YFe4B4 (space group #86); PBE; largest atom-resolved magnetic moment 0.21 Bohr magnetons; spontaneous magnetization 0.10 T; absolute spin polarisation at the Fermi level 67 %; ferromagnetic stabilization energy relative to the lowest competing magnetic order 1 meV per magnetic atom
CsCrO2 (space group #43); r²SCAN+U; largest atom-resolved magnetic moment 2.37 Bohr magnetons; spontaneous magnetization 0.48 T; absolute spin polarisation at the Fermi level 100 %; ferromagnetic stabilization energy relative to the lowest competing magnetic order 47 meV per magnetic atom
La2CrO2I4 (space group #11); r²SCAN+U; largest atom-resolved magnetic moment 3.77 Bohr magnetons; spontaneous magnetization 0.00 T; ferromagnetic stabilization energy relative to the lowest competing magnetic order -4 meV per magnetic atom
low-temperature phase MnBi (space group P63/mmc); r2SCAN; largest atom-resolved magnetic moment 4.13 Bohr magnetons; spontaneous magnetization 0.95 T; absolute spin polarisation at the Fermi level 24 %; ferromagnetic stabilization energy relative to the lowest competing magnetic order 97.9 meV per magnetic atom; vs expt.: ordered moment 3.8 μB (NiAs type, powder, for Mn, 293 K, magnetic form factor extrapolated to zero scattering vector, neutron diffraction), saturation magnetisation 0.848 T (extrapolated to 0 K)